Task: estimate the r²SCAN result for RuCo (space group P4/mmm) (remark: doubtful: it includes the strain energy of another functional's geometry).
Answer: energy of mixing from Co and Ru in the Fm-3m structure 205.2 meV/atom